We ran r²SCAN with the gap of HSE06, with independent particles on K2Hg3Ge2Se8 in Aea2 and found that its film k at 532 nm is 0.00 and its film refractive index at 532 nm is 2.77.

We ran r²SCAN with the gap of HSE06, with independent particles on gamma-tellurium dioxide in P2$_1$2$_1$2$_1$ and found that its film k at 532 nm is 0.00 and its film refractive index at 532 nm is 2.20.

When YTiSbO$_6$ in Pna2$_1$ is calculated with r²SCAN with the gap of HSE06, with independent particles, the film k at 532 nm is 0.00 and the film refractive index at 532 nm is 2.12.

When Ba4Nb2WO12 in R-3m is calculated with r²SCAN with the gap of HSE06, with independent particles, the film k at 532 nm is 0.00 and the film refractive index at 532 nm is 2.20.

When MgGa$_2$GeN$_4$ in I-42m is calculated with r²SCAN with the gap of HSE06, with independent particles, the film k at 532 nm is 0.00 and the film refractive index at 532 nm is 2.26.

When Rb$_2$Zn$_3$S$_4$ in Ibam is calculated with r²SCAN with the gap of HSE06, with independent particles, the film k at 532 nm is 0.00 and the film refractive index at 532 nm is 2.18.

We ran r²SCAN with the gap of HSE06, with independent particles on Sr$_2$Bi$_4$Ti$_5$O$_{18}$ in P1 and found that its film k at 532 nm is 0.00 and its film refractive index at 532 nm is 2.35.

We ran r²SCAN with the gap of HSE06, with independent particles on Sr$_3$Ga$_3$N$_5$ in P-1 and found that its film k at 532 nm is 0.00 and its film refractive index at 532 nm is 2.46.

We ran r²SCAN with the gap of HSE06, with independent particles on ordered RaZr$_{0.75}$Ti$_{0.25}$O$_3$ in P4/mmm and found that its film k at 532 nm is 0.00 and its film refractive index at 532 nm is 2.19.

When ferroelectric lithium niobate in R3c is calculated with r²SCAN with the gap of HSE06, with independent particles, the film k at 532 nm is 0.00 and the film refractive index at 532 nm is 2.25.